Simulation summary

[DFT-HSE06] cubic Sc2O3, point defect V_O, in its lowest form at each charge (remark: the supercell may bias an open shell's anisotropy; not checked against measurements): change in formation energy at a hydrostatic volume change of -1.5% (charge +1, Fermi level at the valence band top) = 8 meV, change in formation energy at a hydrostatic volume change of +1.5% (charge +1, Fermi level at the valence band top) = -14 meV, change in formation energy at -2% biaxial strain in the (001) plane in the most favourable orientation (charge +1, Fermi level at the valence band top) = 58 meV, change in formation energy at +2% biaxial strain in the (001) plane in the most favourable orientation (charge +1, Fermi level at the valence band top) = 48 meV, change in formation energy at -1% strain under uniaxial stress along [110] in the most favourable orientation (charge +1, Fermi level at the valence band top) = -1 meV, change in formation energy at +1% strain under uniaxial stress along [110] in the most favourable orientation (charge +1, Fermi level at the valence band top) = -5 meV
[DFT-HSE06] monoclinic Ga2O3, point defect Mn_Ga, in its lowest form at each charge (remark: the supercell may bias an open shell's anisotropy; not checked against measurements): change in formation energy at a hydrostatic volume change of -1.5% (charge -1, Fermi level at the valence band top) = 122 meV, change in formation energy at a hydrostatic volume change of +1.5% (charge -1, Fermi level at the valence band top) = -122 meV, change in formation energy at -2% biaxial strain in the (001) plane (charge -1, Fermi level at the valence band top) = 234 meV, change in formation energy at +2% biaxial strain in the (001) plane (charge -1, Fermi level at the valence band top) = -363 meV, change in formation energy at -1% strain under uniaxial stress along [100] (charge -1, Fermi level at the valence band top) = 28 meV, change in formation energy at +1% strain under uniaxial stress along [100] (charge -1, Fermi level at the valence band top) = -31 meV
[DFT-PBEsol] W (space group Im-3m, #229), point defect Y_W (remark: this method missed its lab check): change in formation energy at a hydrostatic volume change of -1.5% = 186 meV, change in formation energy at a hydrostatic volume change of +1.5% = -191 meV, change in formation energy at -2% biaxial strain in the (110) plane = 270 meV, change in formation energy at +2% biaxial strain in the (110) plane = -320 meV, change in formation energy at -1% strain under uniaxial stress along [100] = 53 meV, change in formation energy at +1% strain under uniaxial stress along [100] = -59 meV
[DFT-HSE06] c-Si, point defect Ti_i, in its lowest form at each charge: change in formation energy at a hydrostatic volume change of -1.5% (charge +1, Fermi level at the valence band top) = 83 meV, change in formation energy at a hydrostatic volume change of +1.5% (charge +1, Fermi level at the valence band top) = -79 meV, change in formation energy at -2% biaxial strain in the (001) plane in the most favourable orientation (charge +1, Fermi level at the valence band top) = 239 meV, change in formation energy at +2% biaxial strain in the (001) plane in the most favourable orientation (charge +1, Fermi level at the valence band top) = 40 meV, change in formation energy at -1% strain under uniaxial stress along [110] in the most favourable orientation (charge +1, Fermi level at the valence band top) = 105 meV, change in formation energy at +1% strain under uniaxial stress along [110] in the most favourable orientation (charge +1, Fermi level at the valence band top) = 7 meV
[DFT-HSE06] cubic diamond (C), B_C–Si_C pair, in its lowest form at each charge: change in formation energy at a hydrostatic volume change of -1.5% (charge 0) = 456 meV, change in formation energy at a hydrostatic volume change of +1.5% (charge 0) = -447 meV, change in formation energy at -2% biaxial strain in the (001) plane in the most favourable orientation (charge 0) = 1044 meV, change in formation energy at +2% biaxial strain in the (001) plane in the most favourable orientation (charge 0) = -1068 meV, change in formation energy at -1% strain under uniaxial stress along [110] in the most favourable orientation (charge 0) = 218 meV, change in formation energy at +1% strain under uniaxial stress along [110] in the most favourable orientation (charge 0) = -297 meV
[DFT-HSE06] bixbyite In2O3, point defect Rh_In, in its lowest form at each charge (remark: not checked against measurements): change in formation energy at a hydrostatic volume change of -1.5% (charge 0) = -110 meV, change in formation energy at a hydrostatic volume change of +1.5% (charge 0) = 106 meV, change in formation energy at -2% biaxial strain in the (001) plane in the most favourable orientation (charge 0) = -150 meV, change in formation energy at +2% biaxial strain in the (001) plane in the most favourable orientation (charge 0) = 147 meV, change in formation energy at -1% strain under uniaxial stress along [110] in the most favourable orientation (charge 0) = -28 meV, change in formation energy at +1% strain under uniaxial stress along [110] in the most favourable orientation (charge 0) = 24 meV
[DFT-HSE06] HfZrO4 (space group Pc), F on O's site next to a vacancy of Zr, an ordered alloy, in its lowest form at each charge (remark: not checked against measurements): change in formation energy at a hydrostatic volume change of -1.5% (charge -1, Fermi level at the valence band top) = 91 meV, change in formation energy at a hydrostatic volume change of +1.5% (charge -1, Fermi level at the valence band top) = -101 meV, change in formation energy at -2% biaxial strain in the (001) plane (charge -1, Fermi level at the valence band top) = -117 meV, change in formation energy at +2% biaxial strain in the (001) plane (charge -1, Fermi level at the valence band top) = -47 meV, change in formation energy at -1% strain under uniaxial stress along [100] (charge -1, Fermi level at the valence band top) = -79 meV, change in formation energy at +1% strain under uniaxial stress along [100] (charge -1, Fermi level at the valence band top) = 65 meV
[DFT-HSE06] monoclinic HfO2, C_O–H_i pair, in its lowest form at each charge (remark: not checked against measurements): change in formation energy at a hydrostatic volume change of -1.5% (charge +3, Fermi level at the valence band top) = 87 meV, change in formation energy at a hydrostatic volume change of +1.5% (charge +3, Fermi level at the valence band top) = -152 meV, change in formation energy at -2% biaxial strain in the (001) plane (charge +3, Fermi level at the valence band top) = -68 meV, change in formation energy at +2% biaxial strain in the (001) plane (charge +3, Fermi level at the valence band top) = -193 meV, change in formation energy at -1% strain under uniaxial stress along [100] (charge +3, Fermi level at the valence band top) = -66 meV, change in formation energy at +1% strain under uniaxial stress along [100] (charge +3, Fermi level at the valence band top) = 51 meV
[DFT-HSE06] sapphire (Al2O3), point defect Ir_Al, in its lowest form at each charge (remark: the supercell may bias an open shell's anisotropy; not checked against measurements): change in formation energy at a hydrostatic volume change of -1.5% (charge +1, Fermi level at the valence band top) = 165 meV, change in formation energy at a hydrostatic volume change of +1.5% (charge +1, Fermi level at the valence band top) = -157 meV, change in formation energy at -2% biaxial strain in the (001) plane (charge +1, Fermi level at the valence band top) = 392 meV, change in formation energy at +2% biaxial strain in the (001) plane (charge +1, Fermi level at the valence band top) = -177 meV, change in formation energy at -1% strain under uniaxial stress along [100] in the most favourable orientation (charge +1, Fermi level at the valence band top) = 67 meV, change in formation energy at +1% strain under uniaxial stress along [100] in the most favourable orientation (charge +1, Fermi level at the valence band top) = -36 meV
[DFT-HSE06] MgO (space group Fm-3m, #225), point defect N_O, in its lowest form at each charge (remark: the supercell may bias an open shell's anisotropy; not checked against measurements): change in formation energy at a hydrostatic volume change of -1.5% (charge 0) = 49 meV, change in formation energy at a hydrostatic volume change of +1.5% (charge 0) = -48 meV, change in formation energy at -2% biaxial strain in the (001) plane in the most favourable orientation (charge 0) = 96 meV, change in formation energy at +2% biaxial strain in the (001) plane in the most favourable orientation (charge 0) = -82 meV, change in formation energy at -1% strain under uniaxial stress along [110] in the most favourable orientation (charge 0) = -5 meV, change in formation energy at +1% strain under uniaxial stress along [110] in the most favourable orientation (charge 0) = -47 meV
[DFT-HSE06] zinc blende GaP, point defect Zn_Ga, in its lowest form at each charge (remark: not checked against measurements): change in formation energy at a hydrostatic volume change of -1.5% (charge -1, Fermi level at the valence band top) = -4 meV, change in formation energy at a hydrostatic volume change of +1.5% (charge -1, Fermi level at the valence band top) = 2 meV, change in formation energy at -2% biaxial strain in the (001) plane (charge -1, Fermi level at the valence band top) = -91 meV, change in formation energy at +2% biaxial strain in the (001) plane (charge -1, Fermi level at the valence band top) = -137 meV, change in formation energy at -1% strain under uniaxial stress along [110] (charge -1, Fermi level at the valence band top) = -62 meV, change in formation energy at +1% strain under uniaxial stress along [110] (charge -1, Fermi level at the valence band top) = -33 meV
[DFT-HSE06] α-Ge, P_Ge–P_Ge pair, in its lowest form at each charge (remark: the pair may not be bound): change in formation energy at a hydrostatic volume change of -1.5% (charge +2, Fermi level at the valence band top) = -40 meV, change in formation energy at a hydrostatic volume change of +1.5% (charge +2, Fermi level at the valence band top) = 37 meV, change in formation energy at -2% biaxial strain in the (001) plane in the most favourable orientation (charge +2, Fermi level at the valence band top) = 122 meV, change in formation energy at -1% strain under uniaxial stress along [110] in the most favourable orientation (charge +2, Fermi level at the valence band top) = 117 meV, change in formation energy at +1% strain under uniaxial stress along [110] in the most favourable orientation (charge +2, Fermi level at the valence band top) = 101 meV
[DFT-HSE06] 4H-SiC (space group P63mc, #186), B_C–O_C pair, in its lowest form at each charge (remark: not checked against measurements): change in formation energy at a hydrostatic volume change of -1.5% (charge -1, Fermi level at the valence band top) = 163 meV, change in formation energy at a hydrostatic volume change of +1.5% (charge -1, Fermi level at the valence band top) = -167 meV, change in formation energy at -2% biaxial strain in the (001) plane (charge -1, Fermi level at the valence band top) = 160 meV, change in formation energy at +2% biaxial strain in the (001) plane (charge -1, Fermi level at the valence band top) = -448 meV, change in formation energy at -1% strain under uniaxial stress along [100] in the most favourable orientation (charge -1, Fermi level at the valence band top) = -170 meV, change in formation energy at +1% strain under uniaxial stress along [100] in the most favourable orientation (charge -1, Fermi level at the valence band top) = -182 meV
[DFT-PBEsol] tetragonal MoSi2, point defect Sb_Mo (remark: not checked against measurements): change in formation energy at a hydrostatic volume change of -1.5% = 310 meV, change in formation energy at a hydrostatic volume change of +1.5% = -312 meV, change in formation energy at -2% biaxial strain in the (001) plane = 686 meV, change in formation energy at +2% biaxial strain in the (001) plane = -849 meV, change in formation energy at -1% strain under uniaxial stress along [100] = 124 meV, change in formation energy at +1% strain under uniaxial stress along [100] = -158 meV
[DFT-HSE06] alpha-GaN, point defect Ir_i, in its lowest form at each charge (remark: not checked against measurements): change in formation energy at a hydrostatic volume change of -1.5% (charge 0) = 435 meV, change in formation energy at a hydrostatic volume change of +1.5% (charge 0) = -420 meV, change in formation energy at -2% biaxial strain in the (001) plane (charge 0) = 878 meV, change in formation energy at +2% biaxial strain in the (001) plane (charge 0) = -851 meV, change in formation energy at -1% strain under uniaxial stress along [100] in the most favourable orientation (charge 0) = 86 meV, change in formation energy at +1% strain under uniaxial stress along [100] in the most favourable orientation (charge 0) = -186 meV
[DFT-HSE06] α-quartz SiO2 (space group P3221), F on O's site next to P on Si's site, in its lowest form at each charge (remark: not checked against measurements): change in formation energy at a hydrostatic volume change of -1.5% (charge -2, Fermi level at the valence band top) = 19 meV, change in formation energy at a hydrostatic volume change of +1.5% (charge -2, Fermi level at the valence band top) = -18 meV, change in formation energy at -2% biaxial strain in the (001) plane (charge -2, Fermi level at the valence band top) = 123 meV, change in formation energy at +2% biaxial strain in the (001) plane (charge -2, Fermi level at the valence band top) = -139 meV, change in formation energy at -1% strain under uniaxial stress along [100] in the most favourable orientation (charge -2, Fermi level at the valence band top) = 10 meV, change in formation energy at +1% strain under uniaxial stress along [100] in the most favourable orientation (charge -2, Fermi level at the valence band top) = -100 meV